{"compound": "BaGa2SnSe6", "space_group": "P1", "method": "r2SCAN+rVV10", "atomic volume [A^3/atom]": 27.7}
{"compound": "Rh4CdSbAs2", "space_group": "P4/mmm", "method": "PBE", "atomic volume [A^3/atom]": 18.0}